According to PBEsol, the (11-20) surface of MgZnSe2 (R3m) (6.1 Å film) has a surface energy γ of 0.47 J m⁻².